* clean Al(111) + 7.3 F/nm², recoil ejection of AlF from the surface, COM kick to AlF along the outward normal, E$_{recoil}$ = 9.413 eV, 3 Al-F bonds to slab, group's Al at depth 1.58 Å from topmost atom, A$_{cell}$ = 0.83 nm², T = 0 K, one run: r2SCAN molecular dynamics kinetic energy of the AlF along the normal (at 8.52 fs) 7.58 eV, kinetic energy of the AlF along the normal (at 19.58 fs) 4.28 eV, kinetic energy of the AlF along the normal (at 32.18 fs) 2.20 eV, kinetic energy of the AlF along the normal (at 53.89 fs) 1.03 eV, kinetic energy of the AlF along the normal (at 78.13 fs) 1.02 eV, kinetic energy of the AlF along the normal (at 104.22 fs) 0.80 eV